Simulation summary

Task: estimate the HISS+SOC result for a W_Mo center (site 1 of 2) in ZnMo2O7 [P2_1, monoclinic] (with 25% tungsten).
Answer: calculated widest gap near the Fermi level 6.207 eV and calculated gap between filled and empty levels 6.207 eV